Simulation summary

When a pair made of a substitutional Al impurity and a substitutional N impurity (Al_Si–N_Si) in Si (charge -1, spin 1/2, about Cs symmetry, nucleus: N with 2 Si at 1.79 Å and 1 Al at 1.95 Å, part of the defect, 3.03 Å from the atom with the most spin) is calculated with r2SCAN on HSE06 geometries, the ¹⁴N NQCC is -1.94 MHz and the Voronoi spin population of the atom is 0.082 electrons. When the product complex (PC) for the ligand exchange VOCl3(g) + Al(CH3)3(g) → VO(CH3)Cl2(g) + Al(CH3)2Cl(g) (S = 0) is calculated with ωB97X-D3(BJ), the separation of the aluminum and chlorine atoms between which the reaction forms a bond is 2.17 angstrom and the MBO of the Al–Cl bond that forms in the reaction is 0.98. When an In atom (bonded to 5 O at 2.04 to 2.50 Å; 4.6 Å into the amorphous InGaZn4O7 from the interface) in a stack of amorphous Al2O3 on amorphous InGaZn4O7 is calculated with r2SCAN ΔSCF on HSE06 geometries (remark: atoms' shifts narrowly missed their lab check; one small model of the interface), the ΔBE(In 3d) vs. the amorphous InGaZn4O7 interior mean is 0.42 eV. We ran r2SCAN+rVV10//rev-vdW-DF2 on the reaction Ti(CH3CH(CH3)O)3* → Ti(CH3CH(CH3)O)2* + CH3CH(CH3)O* on Al-terminated γ-TiAl(110) (remark: the same calculation in rev-vdW-DF2 missed its lab check; the energy of spin polarization is rev-vdW-DF2's; the program warned about an electronic state; the slab's lower magnetic state isn't used) and found that its forward barrier E_a,fwd, referenced to the adsorbed reactant is 1.05 eV. We ran PBEsol on polar orthorhombic (Pca21) HfO2 with Sn on 12.5% of the cation sites (stress-free, one quasi-random Hf28Sn4O64 cell, single domain, axis 1 the long one and 3 along the polarization as counted from fluorite) (remark: not checked against measurements) and found that its piezoelectric tensor element e33 is -1.81 C m⁻², its piezoelectric tensor element e31 is -2.49 C m⁻², its piezoelectric tensor element e32 is -1.64 C m⁻², its piezoelectric tensor element e15 is -0.36 C m⁻² and its piezoelectric tensor element e24 is 0.49 C m⁻². When the second transition state of F⁻ attack on the SiO2 model cluster Si(OH)3-OSiH3 in aqueous solution (Si–O cleavage pathway) (no further explicit waters, etchant at 1 mol/L, associative path; at this point: Si-O breaks) is calculated with B3LYP-D4/C-PCM, the Si–O distance to the leaving group is 2.542 angstrom and the magnitude of the unstable-mode frequency is 116 1/cm. We ran B2GP-PLYP-D3(BJ)//ωB97X-D3(BJ) on gaseous Mo(EtCp)(CO)(NO) (name: carbonyl(ethylcyclopentadienyl)(nitrosyl)molybdenum) and found that its relative electronic energy of the triplet (singlet = 0) is 1.16 eV. When the Si self-interstitial (Si_i) in CaSi (space group Cmcm) is calculated with RPBE (remark: not checked against measurements), the effective defect formation energy in the stoichiometric compound at 300 °C is 2.35 eV. When a two-atom system of uncharged Zn and Ta in free space (lowest electronic state obtained, classical binary collision, repulsive part of the potential only, energy in the centre-of-mass frame) is calculated with scalar-relativistic CCSD(T) (remark: not checked against measurements), the momentum transfer cross-section σ_mt at a collision energy of 100 eV is 4.33 Å² and the momentum transfer cross-section σ_mt at a collision energy of 300 eV is 2.77 Å². We ran DD-r2SCAN on a Ca dopant on an Al site (Ca_Al) in AlN (most favourable atomic arrangement for each defect charge) (remark: not checked against measurements) and found that its minimum principal component of the elastic dipole tensor, charge state -1, Fermi level at the valence band maximum (positive for expansion) is 8.3 eV, its median eigenvalue of P_ij for q = -1 and E_F = E_v (positive = lattice expansion) is 23.0 eV and its elastic dipole tensor, max. principal value (q = -1, E_F at VBM, > 0 for expansion) is 23.0 eV. We ran r2SCAN+rVV10 on the reaction [C4H10O3Si]H* + HfCp(NMe2)3 → [C4H10O3Si]Hf(C5H5)(NMe2)2* + HNMe2 (HfCp(NMe2)3 = (cyclopentadienyl)tris(dimethylamido)hafnium) at a full inhibitor layer of butyltrihydroxysilane (bound by Si(nBu)(OH)3 + NH2* → SiC4H11O3* + NH3; 3.4 per nm²) on amorphous Si3N4 with surface densities of 4.3 NH2 and 4.3 NH per nm² (simulation cell cross-section 1.16 nm²) (remark: not checked against measurements; its edge-sharing tetrahedra may be unusually reactive; one patch of a glass that a learned potential made; the separated products may be too high; the slab has a lower form) and found that its reaction energy from the separated reactants to the separated products is -0.70 eV. When the gas-phase dissociative electron attachment e⁻ + SnH3(NH2) → SnH3 + NH2⁻ is calculated with CCSD(T)//ωB97X-D3(BJ) (remark: not checked against measurements), the thermochemical threshold E_th(0 K) is 2.43 eV. When a t-ZrO2 (001) slab in vacuum (P42/nmc, 2 cation layers) ((a, b, c) = (3.6, 3.6, 5.2) Å for indexing, 2:1 F-for-O exchange on both faces, 2 O replaced per face per 26 Å² cell) is calculated with r2SCAN+rVV10 (remark: not checked against measurements; the film left that phase as it relaxed, and what it became depends on the search), the cation interlayer relaxation Δd_1,2 vs. bulk (counted from the surface inward, top and bottom averaged) is 4.1 %. We ran HSE06+rVV10 on r2SCAN+rVV10 geometries on individual Zn atom on a free-standing 1H-MoSe2 membrane with a defect cut from its upper face by removing one Mo and three Se atoms bonded to it (remark: the same calculation in r2SCAN+rVV10 missed its lab check) and found that its binding energy at the most stable site, relative to the free atom (positive = bound) is 1.87 eV, its ΔE_TS for atom permeation, referenced to the gas-phase atom is -1.67 eV, its energy relative to an adatom on the pristine sheet at its deepest site is -1.64 eV and its saddle-point energy for permeation through the sheet, relative to an adatom on the pristine sheet is -1.44 eV. When a C atom (bonded to O and 2 C; one of 2 alike) of intact adsorbed acetylacetone (enol) on dehydrated a-SiO2 (strained, exposed Si sites, 1.4 free OH nm⁻²) (coverage = 0.69/nm2) is calculated with PBEsol ΔSCF on r2SCAN+rVV10 geometries (remark: its lab check passed, but had no case like this; one small patch, and a learned potential made the glass; the surface is metastable, as it has a lower form; at best metastable, as a reacted form is lower; less sure, as electrons probably drifted into a level that the hole pulls down), the C 1s core-level binding energy (CLBE, from the surface's pre-adsorption vacuum level, aligned to one measured peak) is 293.72 eV. We ran scalar-relativistic r2SCAN on a two-atom system of uncharged Se and Cs in free space (lowest electronic state found, head-on collision, vs. center-of-mass energy) (remark: not checked against measurements) and found that its distance of closest approach at 1000 eV is 0.683 angstrom and its distance of closest approach at 3000 eV is 0.4794 angstrom.